DFT results

clean MgO(100) surface, reaction MgCl2(PMe3)* + PMe3(g) → MgCl2(PMe3)2* at a top Mg atom (originally bonded to 5 O), 1.41 nm² supercell / r2SCAN+rVV10 (remark: not checked against measurements; a state may be metastable) / reaction energy of ligand uptake: -0.58 eV
the gas-phase ligand exchange Cu(Me-amd) + AlH3 → CuH + AlH2(Me-amd), Me-amd: N,N'-dimethylacetamidinate / ωB97M-V//ωB97X-D3(BJ) / Eckart transmission coefficient for the highest-energy transition state at 100 °C: 1 / Eckart transmission coefficient for the highest-energy transition state at 200 °C: 1 / Eckart transmission coefficient for the highest-energy transition state at 300 °C: 1 / Eckart transmission coefficient for the highest-energy transition state at 400 °C: 1
NH3/Cu2O(111), clean surface, undissociated, 0.81 molecules/nm² / RPA+rSE@PBEsol//r2SCAN+rVV10 / adsorption energy, negative when adsorption is favourable: -1.71 eV
gas-phase dissociation Hf(SiMe3)Cl3⁻ → HfCl3 + SiMe3⁻ / ωB97M-V//ωB97X-D3(BJ) (remark: not checked against measurements) / ΔE of dissociation at 0 K: 2.98 eV